Calculated properties

Calculations on MgP (Fm-3m, No. 225) (wavelength: 532, thickness: 10) with PBEsol yield an absolute reflectance anisotropy between polarizations at 532 nm of 0 points. With PBEsol, we obtain for Li2CuSi (F-43m, No. 216) (wavelength: 532, thickness: 10) an absolute reflectance anisotropy between polarizations at 532 nm of 0 points.